## (10$\bar{1}$0)-oriented Ti$_2$ZrHf$_6$ surface (P6/mmm, hexagonal), 8.4 Å film
DFT-HSE06 results
work function: 3.28 eV

## (110)-oriented ZnPt$_2$Fe surface (P4/mmm, tetragonal), 9.8 Å film
DFT-r2SCAN results
surface formation energy: 2.03 J m-2

## (110)-oriented AuIrTi$_4$ surface (P4/mmm, tetragonal), 8.6 Å film
GAM results
calculated VBM–CBM gap: 0.00 eV

## KPF6 (R-3), (11-20) surface, 7.3 Å film
HSE12s results
E$_{vac}$ − E$_{CBM}$: 1.17 eV

## IrFe$_3$Sc$_2$ (R$\bar{3}$m, rhombohedral), neutral Sc-on-Ir antisite defect (Sc$_\text{Ir}$), 24-atom cell, from the pure elements
OFR2 results
remark: doubtful: it includes the strain energy of another functional's geometry
formation enthalpy: 2.59 eV

## TaMn3 (P3m1), neutral Ta vacancy (next to 12 Mn and 4 Ta), 36-atom cell
r²SCAN+rVV10 results
remark: not the ground state; doubtful: the cells may be in different spin or electronic states, so their differences needn't come from the stated change
DOS within ~0.4 eV of E$_F$: 0.858 states/eV per atom
spin polarization ratio near the Fermi energy: -15.59 %
total magnetization of the cell: 30.74 μ_B

## AuVNb$_2$ (P4/mmm, tetragonal)
r²SCAN+SOC results
volume per atom: 16.7 Å³ per atom

## InAgBaP$_2$ (C2/m, monoclinic), neutral P vacancy defect (Vac$_\text{P}$) (3-fold site), 30-atom cell
DFT-r2SCAN results
average outward movement of the atoms coordinating the defect site: -0.168 Å
largest displacement magnitude among host-lattice atoms: 0.237 Å

## Cr$_3$V$_2$ZrNb$_6$ (Cmmm, orthorhombic)
DFT-r2SCAN results
DOS within ~0.4 eV of E$_F$: 1.280 states/eV per atom
largest normal-mode wavenumber at the simulation cell's Brillouin-zone center: 264.8 1/cm
formation energy referenced to the P4/mmm phases of Nb$_2$VCr and Nb$_2$ZrCr: 43.14 meV/atom

## GdS$_2$ (P2$_1$/c, monoclinic)
DFT-r2SCAN results
largest on-site spin moment: 7.003 μ_B

## LaAgSeTe (R-3m)
SevenNet-0+D3(BJ) (machine-learned potential) results
formation enthalpy: -1.20 eV per atom

## Al$_5$InP$_2$As$_4$ (P1, triclinic), neutral As vacancy defect (Vac$_\text{As}$) (site 3 of 4), 24-atom cell, from the pure elements
MS0 results
remark: doubtful: it includes the strain energy of another functional's geometry
formation enthalpy: 3.97 eV

## Ti2GeN (R-3m), (11-20) surface, 7.5 Å film
DFT-r2SCAN results
work function: 3.37 eV

## (101)-oriented Sn$_4$NiPd surface (P4/mmm, tetragonal), 7.3 Å film
HISS results
remark: doubtful: it includes the strain energy of another functional's geometry
surface formation energy: 0.66 J m-2

## ZrPt2Se4Te2 (Cm), sheet, 2 layers
HLE17 results
remark: doubtful
work function: 6.29 eV

## Zn$_2$Pd$_8$Se (P4/mmm, tetragonal), neutral Pd-on-Se antisite defect (Pd$_\text{Se}$), 44-atom cell
DFT-r2SCAN results
DOS within ~0.4 eV of E$_F$: 0.740 states/eV per atom

## (110)-oriented Sn$_2$SSe$_2$Te surface (Imm2, orthorhombic), 5.4 Å film
DFT-PBEsol results
DOS within ~0.2 eV of E$_F$: 0.198 states/eV per atom

## InAlTi$_6$O$_2$ (Amm2, orthorhombic)
SevenNet-0 (machine-learned potential) results
volume per atom: 14.6 Å³ per atom

## (11$\bar{2}$0)-oriented CuPdSr$_2$As$_2$ surface (P$\bar{6}$m2, hexagonal), 4.2 Å film
MACE-MPA-0 (machine-learned potential) results
surface formation energy: 0.83 J m-2

## VMoSe$_2$Te$_2$ (Pm, monoclinic)
rVV10 results
formation enthalpy: -0.37 eV per atom

## orthorhombic CuGeO$_3$ (Pmma, orthorhombic), Br at the O position (Br$_\text{O}$) (3-fold site), 1 in 18
GAM results
remark: not the ground state; doubtful: the moment doesn't fit the electron count, so bands are partly filled on this k-mesh
total magnetization of the cell: 4.253 μ_B
largest on-site spin moment: 0.536 μ_B

## (11$\bar{2}$0)-oriented YCaTeSe surface (R3m, rhombohedral), 4.2 Å film
MVS results
DOS within ~0.2 eV of E$_F$: 0.895 states/eV per atom

## CuI (P$\bar{3}$m1, trigonal), 2D slab, 3 layers
v2-sregTM results
ionization potential: 4.90 eV
experiment: CuI (F-43m): ionisation energy 5.2 eV

## TiZr$_2$HfO$_8$ (Imm2, orthorhombic)
DFT-HSE06 results
calculated min. direct gap: 4.306 eV

## Hf3Ti3CoSb2 (P-62m)
DFT-r2SCAN results
formation enthalpy: -0.45 eV per atom

## (11$\bar{2}$0)-oriented Al$_4$PdSi surface (R$\bar{3}$m, rhombohedral), 6.3 Å film
DFT-r2SCAN results
work function: 4.50 eV

## W2Mo4AlGa (Pmmm)
DFT-r2SCAN results
formation enthalpy: -0.16 eV per atom

## NiK$_2$Cl$_4$ (I4/mmm, tetragonal)
PBEsol+SOC results
magnetic moment per atom: 0.12 μB per atom

## MoZnO$_4$ (P2/c, monoclinic), P at the Zn position (P$_\text{Zn}$), 1 in 4
DFT-r2SCAN results
energy of substitution: 1.33 eV

## In$_{11}$CdSc$_2$Y$_2$ (Cm, monoclinic), close pair
DFT-r2SCAN results
remark: doubtful: the reference from which the result counts may be unsound
pair binding energy (negative = bound): -0.098 eV

## AlNbO4 (P2/c), (001) surface, 9.7 Å film
HSE03 results
calculated VBM–CBM gap: 4.06 eV

## Al$_8$Au (I4/mmm, tetragonal)
SevenNet-l3i5 (machine-learned potential) results
volume per atom: 16.7 Å³ per atom